Calculated properties

Crystal	Case	Theory	Remark	Core-level Ru 3d5/2 binding energy (from the Fermi level, calibrated to one measured line) [eV]	Core-level Ru 3d5/2 binding-energy shift (relative to the substrate's own line) [eV]
bare Ru(0001) surface	surface Ru atom (bonded to 9 Ru, and to Hf of the adsorbate; level with the adsorbate-free surface's top heavy atom) beside the adsorbed product of the step HfCl4 → HfCl3* + Cl*, at a coverage of 0.99/nm²	RPBE ΔSCF on r2SCAN+rVV10 geometries	its lab check passed, but had no case like this; the product may have lower forms	279.58	-0.41